First-principles data

[HSE06 hybrid DFT] AlGa3P4 (P-43m), niobium atom occupying a gallium lattice site (NbGa), ordered structure, atoms exchanged with the bulk elements (remark: a hybrid suits this metal reservoir poorly; not checked against measurements): formation energy (EF = Eg/2) = 1.63 eV, most stable charge state with the Fermi level at midgap = 0.00 e, ΔEf(q = +2) with the Fermi energy at the VBM = 0.83 eV, ΔEf(q = +1) with the Fermi energy at the VBM = 0.93 eV, ΔEf(q = 0) with the Fermi energy at the VBM = 1.63 eV, ΔEf(q = -1) with the Fermi energy at the VBM = 3.83 eV